According to r²SCAN molecular dynamics, the recoil ejection of MoS from the surface of S/Mo(110) at a coverage of 7.2 atoms/nm² (11.58 eV outward recoil normal to the surface applied to all of MoS including shared ligands, one trajectory, 10 Mo-Mo, 1 Mo-S, 3 S-Mo bonds to the surface, Mo 1.72 Å below the highest atom, A = 0.84 nm², T = 0 K) has an atomic-sphere magnetic moment of the MoS group at t = 134.19 fs of 2.77 μ_B, an atomic-sphere magnetic moment of the MoS group at t = 167.7 fs of 3.21 μ_B, an atomic-sphere magnetic moment of the MoS group at t = 205.92 fs of 2.92 μ_B and an atomic-sphere magnetic moment of the MoS group at t = 244.14 fs of 3.28 μ_B.

According to binary-encounter-Bethe (BEB) theory on G0W0 levels//ωB97X-D3(BJ), gaseous NiH (name: nickel monohydride) (remark: not checked against measurements) has a 8 eV total electron ionisation (EI) cross-section of 0.00209 Å², a 10 eV total electron ionisation (EI) cross-section of 0.157 Å², a 12 eV total electron ionisation (EI) cross-section of 0.508 Å², a 15 eV total electron ionisation (EI) cross-section of 1.15 Å², a 20 eV total electron ionisation (EI) cross-section of 2.03 Å² and a 30 eV total electron ionisation (EI) cross-section of 3.14 Å².

At the PBE0-D3(BJ)/SMD//B3LYP-D4 level, the acidic hydrolysis of Si(SiH$_3$)$_3$–Br (a cluster model for Si after halogen-based etching) at its Si–Br bond by H$_3$O⁺ in water (explicit solvation by 2 further H2O, 1 mol dm⁻³ etchant, by an associative mechanism) (remark: this method missed its lab check; no saddle was found, so a constrained structure stands in for it; probably too high, as the hydronium must stay beside the bond) shows a ΔG‡(TS2) with respect to the separated reactants for Si–Br bond scission at 25 °C of 81.9 kJ mol⁻¹.

According to harmonic transition-state theory on RPBE//rev-vdW-DF2, the reaction Ru(acac)2(CO)2* → Ru(acac)2(CO)* + CO* on Al-terminated RuAl(100) (acac: acetylacetonate) (remark: the barrier may be far too high, as the path may not begin at the reactant's lowest pose) has a log10 of the forward rate constant in s⁻¹ at 200 °C of -13.4, a log10 of the forward rate constant in s⁻¹ at 300 °C of -8.9 and a log10 of the forward rate constant in s⁻¹ at 400 °C of -5.7.